[r2SCAN] Mg₁₁Zn₄TiS₁₆ (space group I4̄2m) (remark: the magnetic order is undecided): largest local moment = 1.42 μ_B, μ0M = 0.03 T, lowest energy among non-FM spin configurations, referenced to FM = 0.0 meV per magnetic atom
[r2SCAN+U] rock-salt MnO (space group Fm-3m): largest local moment = 4.25 μ_B, μ0M = 0.00 T, lowest energy among non-FM spin configurations, referenced to FM = -71 meV per magnetic atom [measured: ordered moment 4.892 μB (for Mn, bulk)]
[r2SCAN+rVV10] TiNb₆Se₁₃ (space group P6₃/m) (remark: the magnetic order is undecided): largest local moment = 0.30 μ_B, μ0M = 0.00 T, magnitude of the spin polarization at the Fermi level = 0.00 %, lowest energy among non-FM spin configurations, referenced to FM = -1 meV per magnetic atom
[r2SCAN] MnNi₈Zn₃N₃ (space group Pmmm): largest local moment = 2.92 μ_B, μ0M = 0.00 T, magnitude of the spin polarization at the Fermi level = 0.00 %, lowest energy among non-FM spin configurations, referenced to FM = -44 meV per magnetic atom
[HSE06] Gd₂S₃ (space group Pnma): largest local moment = 7.00 μ_B, lowest energy among non-FM spin configurations, referenced to FM = -1 meV per magnetic atom
[r2SCAN] Pt₄Al (space group I4/m) (remark: the magnetic order is undecided): largest local moment = 0.08 μ_B, μ0M = 0.05 T, magnitude of the spin polarization at the Fermi level = 25 %, lowest energy among non-FM spin configurations, referenced to FM = 0.0 meV per magnetic atom
[r2SCAN] Eu₃Ru₂H₁₀ (space group P4̄m2) (remark: the magnetic order is undecided): largest local moment = 6.66 μ_B, μ0M = 1.23 T, magnitude of the spin polarization at the Fermi level = 92 %, lowest energy among non-FM spin configurations, referenced to FM = 7 meV per magnetic atom
[r2SCAN] Ca₃Nb₄O₁₄ (space group R3̄m) (remark: the magnetic order is undecided): largest local moment = 0.83 μ_B, μ0M = 0.08 T, lowest energy among non-FM spin configurations, referenced to FM = 0.0 meV per magnetic atom
[HSE06] CuGe₇V₈O₃₂ (space group Cm) (remark: the magnetic order is undecided): largest local moment = 0.81 μ_B, μ0M = 0.03 T, lowest energy among non-FM spin configurations, referenced to FM = -6 meV per magnetic atom
[r2SCAN+rVV10] Pb₇LaGdTh₇Cl₄₈ (space group P1) (remark: the magnetic order is undecided): largest local moment = 6.94 μ_B, μ0M = 0.05 T, lowest energy among non-FM spin configurations, referenced to FM = 0.0 meV per magnetic atom
[r2SCAN] Ag₂RuNbO₆ (space group C2): largest local moment = 1.37 μ_B, μ0M = 0.00 T, lowest energy among non-FM spin configurations, referenced to FM = -37 meV per magnetic atom
[r2SCAN] YCu₄O₈ (space group P1̄) (remark: the magnetic order is undecided): largest local moment = 0.10 μ_B, μ0M = 0.08 T, magnitude of the spin polarization at the Fermi level = 97 %